First-principles data

1. InGaNSb (Pmn21), (100) surface, 7.6 Å film: hybrid DFT (HSE06) theoretical smallest valence-to-conduction band gap at the same k-point 1.492 eV
2. Tl2PdBr4 (P4/mmm), neutral Br vacancy defect, 28-atom supercell: DFT (r2SCAN) net spin magnetisation per cell 1 Bohr magnetons, largest local magnetic moment (spin contribution) 0.631 Bohr magnetons
3. wolframite-type GaTaO4, Y-for-Ta substitution, 1 in every 4 substituted: DFT (r2SCAN) cell length a 4.674 Å, unit-cell edge length b 5.603 Å, lattice parameter c 5.069 Å, average distance from the dopant site to its 6 nearest neighbors 2.238 Å, relative change in mean atomic volume 4.244 %
4. MnFe2Ni2 (R-3m): r2SCAN+rVV10 magnetic moment per atom 2.21 μB per atom